PBEsol gives a single W adatom on one pseudomorphic layer of Au grown on Ru(0001) (remark: the same calculation in r2SCAN+rVV10 missed its lab check on metal adatoms; the adatom is metastable, as it's lower once it enters or rearranges the surface; functionals disagree on its spin; the added element's arrangement is assumed) an adsorption energy relative to the free atom (negative = bound) of -3.059 eV.

PBEsol predicts that a single Ru atom adsorbed on the Cu(100) surface at 1/4 ML O coverage (remark: the same calculation in r2SCAN+rVV10 missed its lab check on metal adatoms; a lower site may have been missed; the adatom is metastable, as it's lower once it enters or rearranges the surface; functionals disagree on its spin; the added element's arrangement is assumed) has an adsorption energy relative to the free atom (negative = bound) of -5.230 eV.

PBEsol predicts that a Si adatom on Mo(110) (remark: not checked against measurements) has an adsorption energy relative to the free atom (negative = bound) of -5.924 eV.